Pb₂SbAs₃O₁₂ (No. 149) by LDA (remark: doubtful: it includes the strain energy of another functional's geometry) → alloy formation enthalpy from the P-31m parent compounds PbAs₂O₆ and PbSb₂O₆ 18.17 meV per atom
PbSbAsO6 (P-31c) by r2SCAN (remark: doubtful: it includes the strain energy of another functional's geometry) → alloy formation enthalpy from the P-31m parent compounds PbAs₂O₆ and PbSb₂O₆ 13.58 meV per atom